Calculated properties

4H-SiC in P6$_3$mc, No. 186, sodium-on-silicon substitution, 1×10²⁰ cm⁻³ defects of charge -3 on quasi-cubic Si sites of the 4H lattice, mean over crystal directions, ignoring scattering by free carriers by PBEsol (partly with r2SCAN force constants) + T-matrix and Boltzmann transport (remark: the same calculation in r2SCAN missed its lab check on dopants that give free carriers; the defect's scattering is probably a little low; from a small supercell, whose images affect the defect strongly) -> lattice thermal conductivity κ$_L$ at room temperature including only the force-constant perturbation of the defect 201 W/(m·K)